At the r²SCAN ΔSCF on r²SCAN+rVV10 geometries level, a surface Ru atom (bonded to 6 Al and 4 Ru, and to N of the adsorbate; 0.2 Å above the adsorbate-free surface's top heavy atom) beside intact adsorbed HNEtMe on bare RuAl(110) (coverage 1.00 per nm²) (remark: its lab check passed, but had no case like this) shows a Ru 3d5/2 relative binding energy (substrate line set to zero) of 0.20 eV, a ΔBE_initial(Ru 3d5/2) vs. substrate peak of 0.32 eV and a final-state contribution to the Ru 3d5/2 core-level shift relative to the substrate peak of -0.12 eV.